At the GGA-PBEsol level, the silver gold gallium selenide AgAuGa2Se4 [P2/m] shows a ΔHf of -0.31 eV per atom. According to r²SCAN, the Ti-Nb-W-Al compound Ti4NbWAl6 [C2/m] has a ΔHf of -0.38 eV per atom. At the r²SCAN level, the Sc-Co-Ir compound Sc8CoIr [P-1] shows a ΔHf of -0.30 eV per atom. According to r²SCAN, the tantalum silver bromide Ta2AgBr12 [P-1] (remark: doubtful: it includes the strain energy of another functional's geometry) has a ΔHf of -1.04 eV per atom.